DFT results

r²SCAN+rVV10 gives Sr3GeS2 (space group C2/m) a ΔE_f of -1.77 eV per atom. DFT-r2SCAN gives BiMg2I (space group I-42d) a ΔE_f of -0.53 eV per atom. r²SCAN+U gives VHfO4 (space group C2/m) a ΔE_f of -3.13 eV per atom. DFT-r2SCAN predicts that Mn2Ge (space group P-62m) has a ΔE_f of -0.18 eV per atom.